1. NaPuAsO (#129): r²SCAN ΔEf -1.80 eV atom⁻¹
2. C12H16K2MgN12O16 (#12): r2SCAN+rVV10 mean K Bader volume 19.7 Å3, mean Mg Bader volume 4.9 Å3, mean C Bader volume 3.8 Å3, mean O Bader volume 16.9 Å3, mean N Bader volume 12.6 Å3, mean H Bader volume 1.9 Å3
3. HgAlIO6 (P-31c): r²SCAN atomic volume 12.2 Å3/atom
4. La5Ge3N9 (#41): r2SCAN shifted to the HSE06 gap refractive index n (λ → ∞) 2.53, electronic contribution to the dielectric constant 6.39, optical constant n at 589 nm 2.65, Δn (long-wavelength limit) 0.075, Δn(589 nm) 0.092, Abbe number 16
5. MoRhPdPt (#99): r²SCAN ΔEf -0.21 eV atom⁻¹
6. Sr2HgOsO6 (#146): r²SCAN mean Sr Bader volume 17.6 Å3, mean Hg Bader volume 24.8 Å3, mean Os Bader volume 10.3 Å3, mean O Bader volume 15.7 Å3
7. BaNi2Ge2 (C2/m): r²SCAN unscreened plasma energy of the conduction electrons 3.19 eV, minimum Drude plasma frequency over polarization directions 2.96 eV, position of the lowest plasmon resonance 12.17 eV, localized surface plasmon resonance quality factor −ε1/ε2 at 633 nm 0.22, αs (opaque sample) 50 %, T_lum (film thickness 10 nm) 38 %
8. La2Pd3Zn4Sn (P-4m2): r²SCAN density of states at the Fermi level with spin-orbit coupling 0.56 per eV per atom
9. Cs6Ho21S34Cl (#12): HSE06 (remark: 4f levels left out) computed Eg (direct) 2.76 eV
10. Zr2Ag2Zn15 (#166): r²SCAN average Bader charge of Zr 1.47 e, average Bader charge of Ag -0.43 e, average Bader charge of Zn -0.14 e
11. Sc4Pd5Au (C2/m): r²SCAN atomic volume 17.4 Å3/atom
12. Ti8Nb2CrSb5 (#97): r²SCAN density of states at the Fermi level with spin-orbit coupling 0.80 per eV per atom
13. Y2ZrSb3 (#139): r2SCAN+rVV10 Fermi-level density of states 0.33 per eV per atom
14. Ba7Bi(BO3)6 (#148): r²SCAN bulk modulus 63 GPa
15. TlInI2 (#38): r2SCAN+rVV10 band gap pressure coefficient -74.9 meV/GPa, computed bandgap volume deformation potential αV 1.42 eV, computed aV (lowest direct gap) 1.45 eV, modulus of hydrostatic compression 18.9 GPa
16. SrCa2Ni9 (#166): r²SCAN (remark: metallic, and in good metals electrons carry most of the heat) ratio of bulk modulus to shear modulus 2.20, speed of sound (longitudinal) 5.18 km/s, shear-wave speed cs 2.76 km/s, Debye-averaged speed of sound 3.08 km/s, Debye temp. 375 K, minimum lattice thermal conductivity κ_min 1.0 W/(m·K)